Calculated properties

[r²SCAN+rVV10] Y₄SnBi₂ (I4̄2d): states at the Fermi level per eV per atom of its element (Y 4d) = 0.57, states at the Fermi level per eV per atom of its element (Sn 5s) = 0.006, states at the Fermi level per eV per atom of its element (Sn 5p) = 0.091, states at the Fermi level per eV per atom of its element (Bi 6s) = 0.009, states at the Fermi level per eV per atom of its element (Bi 6p) = 0.078
[r2SCAN] TaV₄W₅ (P4/mmm): states at the Fermi level per eV per atom of its element (Ta 5d) = 0.47, states at the Fermi level per eV per atom of its element (V 3d) = 0.82, states at the Fermi level per eV per atom of its element (W 5d) = 0.62
[r2SCAN] La₆Rh₃C (P2₁/c): states at the Fermi level per eV per atom of its element (La 5d) = 0.70, states at the Fermi level per eV per atom of its element (La 4f) = 0.063, states at the Fermi level per eV per atom of its element (Rh 4d) = 0.20, states at the Fermi level per eV per atom of its element (C 2p) = 0.23
[r2SCAN] Cu3Au-type NaPb₃: states at the Fermi level per eV per atom of its element (Pb 6s) = 0.093, states at the Fermi level per eV per atom of its element (Pb 6p) = 0.71